Simulation summary

Within rev-vdW-DF2, the surface reaction of adsorbed Al(CH3)3Cl with adsorbed Cu, giving adsorbed Al(CH3)2Cl and Cu(CH3), on the mixed Al/Cu-terminated (001) face of η2-CuAl with axes ordered b < c < a (remark: this method puts whole depositions too far uphill) is found to have a ΔE_rxn (species adsorbed separately) of -0.80 eV.
Within optB88-vdW//rev-vdW-DF2, the elementary step CH3CH2I* → C2H5* + I* on I-covered Mo(110) with 5.3 preadsorbed I atoms per nm² (simulation cell of 1.12 nm² in the surface plane) (remark: not checked against measurements; the layer rearranges into a higher form than its reference, and a lower one may exist) is found to have a ΔE_rxn (species adsorbed separately) of -0.85 eV.
The reaction SiCl3* + H* → SiCl2* + HCl(g) (elimination from an adsorbed fragment; the group's Cl leaves with the other site's H, and its Si atom bonds to that site) at the two atoms of one dimer (Ge-SiCl3 and Ge-H) on hydrogen-passivated (2×1) reconstruction of the germanium (001) surface, outside the reaction site (2.56 nm² slab cell) was studied in ωB97M-V//r2SCAN+rVV10 (remark: not checked against measurements), where its E_rxn to fully separated products equals 2.36 eV, its reaction energy, final state = products on the surface before desorption equals 2.09 eV and its E_des of the gaseous product equals 0.27 eV.
Within RPBE//rev-vdW-DF2, the reaction Ir(cod)(Cp)* + O* → Ir(cod)* + cyclo[CH(O)CHCHCHCH]* on Ir(100) (cod: 1,5-cyclooctadiene) (remark: this method puts whole depositions too far uphill) is found to have a ΔE_rxn (species adsorbed separately) of -2.48 eV.
the reaction H2* + F* → HF* + H* on Ru(0001) precovered with 11.8 F per nm² (1.02 nm² cell) was studied in r2SCAN+rVV10//rev-vdW-DF2 (remark: not checked against measurements; an adsorbed state may be short-lived), where its ΔE_rxn (species adsorbed separately) equals -1.25 eV.
Within RPBE//r2SCAN+rVV10, the reaction O-H* + SiH2(NEt2)2 → O-SiH2(NEt2)* + HNEt2 (first ligand exchange) on hydroxylated anatase TiO2(001), with 4.7 terminal OH per nm² (1.28 nm² cell) (remark: not checked against measurements) is found to have a reaction energy from separated reactants to separated products of -0.57 eV, a reaction energy ΔE, separated reactants → adsorbed products (before desorption) of -0.03 eV and an E_des of the gaseous product of -0.54 eV.
Within rev-vdW-DF2 on r2SCAN+rVV10 geometries, the reaction Si-O + H2S → Si-SH + H-O of one molecule with one Si-O bond in amorphous Si2N2O network (attack at the Si of one SiO1N3 unit, 1.61 Å bond taken as typical, leaving O shared by 2 Si with a bridging angle of 163°) (remark: the same calculation in r2SCAN+rVV10 missed its lab check on reaction energies; a learned potential made the glass; other bonds change too) is found to have a ΔE_r with respect to the isolated gas molecule and the empty glass host (exothermic if < 0) of 2.75 eV.
Within optB88-vdW//rev-vdW-DF2, the reaction SiF2N(CH3)2* → N(CH3)2* + SiF2* on Si/Ti-terminated C54-TiSi2(131) (axes a < b < c) (remark: not checked against measurements) is found to have a ΔE_rxn (species adsorbed separately) of 0.26 eV.
Within RPBE//rev-vdW-DF2, the reaction MeCpH* → (MeCp)* + H* on Hf/N-terminated HfN(100) (MeCpH: 1-methylcyclopentadiene) (remark: not checked against measurements) is found to have a ΔE_rxn (species adsorbed separately) of -0.66 eV.
Within PBE0-D3(BJ) on r2SCAN+rVV10 geometries, the reaction Si-O + H2S → Si-SH + H-O of one molecule with one Si-O bond in amorphous Si-O-C network in which 9% of the atoms are C and none are H (model stoichiometry Si42C10O64) (mean of representative bonds, n = 3) (remark: the same calculation in r2SCAN+rVV10 missed its lab check on reaction energies; the glass is a bond-switching model) is found to have a ΔE_r with respect to the isolated gas molecule and the empty glass host (exothermic if < 0) of 1.29 eV.
Within optB88-vdW//rev-vdW-DF2, the fragmentation of surface-bound Mo(C6H6)2 into surface-bound Mo(C6H6) and C6H6 on the silicon-terminated (10-11) face of MoSi2 in its hexagonal form (remark: this method puts whole depositions too far uphill) is found to have a ΔE_rxn (species adsorbed separately) of -2.12 eV.
the reaction SiFCH3* → SiCH3* + F* on Si-terminated Mo5Si3(110) was studied in rev-vdW-DF2 (remark: not checked against measurements), where its ΔE_rxn (species adsorbed separately) equals 0.29 eV.
Within rev-vdW-DF2, the bond-breaking step HCOOH* → HCO* + OH* on Rh(211) with a pre-adsorbed (EtCp) layer of 1.7 nm⁻² (simulation cell of 1.78 nm² in the surface plane) (remark: not checked against measurements) is found to have a ΔE_rxn (species adsorbed separately) of -0.55 eV.
The etch step (*N)SiF3 + HCl(g) → *NH + SiClF3(g) (HCl breaking the last Si-N back bond; once the site has reacted with 2 HF) on amorphous Si3N4 with 4.3 NH2 and 4.3 NH per nm² (at the Si that starts bonded to F at 1.57, F at 1.58, F at 1.59 and N at 1.68 Å, whose 1.68 Å bond breaks, 1.16 nm² cell) was studied in HSE06-D3(BJ)//r2SCAN+rVV10 (remark: not checked against measurements; one patch of a glass that a learned potential made; one site of one small amorphous model; the reference surface relaxed to a lower form; the surface is metastable, as it has a lower form), where its energy of the separated products relative to the separated reactants for the best site found equals -0.19 eV.
the splitting of adsorbed SiH2I2 into adsorbed SiH2I and one I adatom on the Si-terminated (112) face of tetragonal WSi2 precovered with iodine at an areal density of 5.6 atoms/nm² (simulation cell of 1.24 nm² in the surface plane) was studied in r2SCAN+rVV10//rev-vdW-DF2 (remark: not checked against measurements; the surface itself rearranges; the layer rearranges into a higher form than its reference, and a lower one may exist; an adsorbed state may be short-lived; the layer has a lower arrangement that the search missed; may include a further rebuilding of the surface), where its ΔE_rxn (species adsorbed separately) equals 0.54 eV.
Within PBE0-D3(BJ) on r2SCAN+rVV10 geometries, the reaction Se-Se + CH3OH → Se-OCH3 + H-Se of one molecule with one Se-Se bond in amorphous GeSe2 network (lowest identified by screening such bonds) (remark: the same calculation in r2SCAN+rVV10 missed its lab check on reaction energies; a learned potential made the glass) is found to have a ΔE_r with respect to the isolated gas molecule and the empty glass host (exothermic if < 0) of 0.77 eV.
C2H4* → CH2CH* + H* on Si/Ti-terminated Ti5Si3(0001) was studied in rev-vdW-DF2 (remark: not checked against measurements; the program warned about an electronic state), where its ΔE_rxn (species adsorbed separately) equals -1.08 eV.
Within r2SCAN+rVV10//rev-vdW-DF2, the surface reaction Al(C2H5)3Cl* + ZrCl3* → Al(C2H5)2Cl* + Zr(C2H5)Cl3* on Al-terminated D0_23-ZrAl3(110) (remark: this method puts whole depositions too far uphill) is found to have a ΔE_rxn (species adsorbed separately) of -1.23 eV.
the reaction SiH2I2* → SiHI2* + H* on Si-terminated PtSi(011) (axes b < a < c) precovered with 5.1 F per nm² (1.58 nm² cell) was studied in optB88-vdW//rev-vdW-DF2 (remark: not checked against measurements; it may split as it lands), where its ΔE_rxn (species adsorbed separately) equals 0.03 eV.
Within optB88-vdW//rev-vdW-DF2, the reaction Si2Cl6* → SiCl2SiCl3* + Cl* on Si-terminated IrSi(011) (axes b < a < c) precovered with 10.2 P per nm² (1.57 nm² cell) (remark: not checked against measurements; the surface itself rearranges; the layer rearranges into a higher form than its reference, and a lower one may exist; an adsorbed state may be short-lived) is found to have a ΔE_rxn (species adsorbed separately) of 0.25 eV.
the reaction H2O* + O* → 2 OH* on Al/Co-terminated CoAl(110) precovered with 13.2 O per nm² (simulation cell of 0.91 nm² in the surface plane) was studied in rev-vdW-DF2 (remark: not checked against measurements; the surface itself rearranges; the layer rearranges into a higher form than its reference, and a lower one may exist; an adsorbed state may be short-lived; may include a further rebuilding of the surface), where its ΔE_rxn (species adsorbed separately) equals -2.15 eV.
Within optB88-vdW//rev-vdW-DF2, CH3C(CH3)NCHCH(ads) → CH3CCH3(ads) + CHCHN(ads) on NiAl(100) with Al termination (remark: not checked against measurements) is found to have a ΔE_rxn (species adsorbed separately) of -0.85 eV.
Within rev-vdW-DF2//r2SCAN+rVV10, the reaction SiHCl* → SiCl* + H* (decomposition of an adsorbed fragment; the group's H moves to a surface Ge atom that is bonded to its site) bridging neighbouring atoms of two dimers in one row (Ge and Ge) on Ge-terminated Si(001)-(2×1), clean apart from the reaction site, with Ge as the top atomic layer (2.36 nm² slab cell) (remark: not checked against measurements; the reference surface relaxed to a lower form) is found to have a reaction energy, E(products) − E(reactants) of 0.13 eV and a reaction energy for forming the product at the most favorable site found of -0.20 eV.
Within rev-vdW-DF2, CH3C(CH)O* → CH3CO* + CH* on Pt(111) (remark: not checked against measurements) is found to have a ΔE_rxn (species adsorbed separately) of -0.58 eV.